Calculated properties

Q: What does DFT (r2SCAN) give for Pb2NbO4 (space group I4/mmm) (lattice fixed to that of Ba2NbO4)?
A: The electronic DOS in a window of about ±0.2 eV centered on the Fermi energy is 0.430 states/eV per atom.

Q: What does DFT (PBEsol) give for CoPd2NiGe8 (space group C2)?
A: The electronic DOS in a window of about ±0.4 eV centered on the Fermi energy is 0.361 states/eV per atom.

Q: What does MS2 give for Rb2AgTlF6 (space group Fm-3m)?
A: The calculated minimum direct energy gap is 0.556 eV.

Task: estimate the DFT (PBEsol) result for ordered LaIn0.25Ga0.75O3 (space group P-1).
Answer: volume 12.3 Å³ per atom

Task: estimate the SevenNet-l3i5 (machine-learned potential) result for LiLa2CuO2S2 (space group P-4m2).
Answer: lowest ω_opt(Γ) (< 0 if imaginary) 65.60 cm^-1

Task: estimate the MVS result for C3H12AlN (space group R3m) (lattice fixed to that of C3H12GaN).
Answer: electron band mass 1.50 m_0

Experimentally, unstrained Cr3Ge (A15, Pm-3n) has a band gap of 0 eV (a metal, no gap).
Q: What does MS-B86bl give for Cr3Ge (space group Pm-3n) (-4.5% biaxial strain in the (111) plane, other dimensions held)?
A: The calculated band gap is 0.00 eV.

Q: What does PET-MAD-S 1.6 (machine-learned potential) give for HfTiAsB (space group P63mc) (lattice fixed to that of HfTiAsP)?
A: The polycrystalline shear modulus in the Voigt-Reuss-Hill approximation is 75.62 GPa, the polycrystalline Young's modulus (Hill) is 178.1 GPa, the second-order elastic constant C11 is 172.3 GPa, the second-order elastic constant C12 is 27.30 GPa, the second-order elastic constant C13 is 62.12 GPa and the second-order elastic constant C33 is 188.4 GPa.

Task: estimate the hybrid DFT (HSE06) result for K2NaGeOF5 (space group I4mm) (+2.25% (110) biaxial strain, out-of-plane dimension fixed).
Answer: nearest-neighbor distance averaged over all atoms 2.092 Å, shortest K–neighbor distance in the first coordination shell 2.938 Å and maximum first-shell bond length around potassium 3.071 Å

Q: What does rev-vdW-DF2 give for Nb2ZrSe4Te2 (space group P-3m1)?
A: The formation energy from the elements is -0.86 eV/atom.

Q: What does DFT (r2SCAN) give for AsTe (space group Fm-3m) (uniaxial [001] strain of +1%)?
A: The electronic DOS in a window of about ±0.2 eV centered on the Fermi energy is 0.485 states/eV per atom, the average Fermi velocity is 15.75 10⁵ m/s, the E_strained − E_unstrained is 0.943 meV atom⁻¹ and the longitudinal stress in uniaxial tension (+) or compression (−) is 1.264 GPa.

Task: estimate the DFT-LDA result for Y10CdAg (space group I4/mmm).
Answer: electronic DOS in a window of about ±0.4 eV centered on the Fermi energy 1.491 states/eV per atom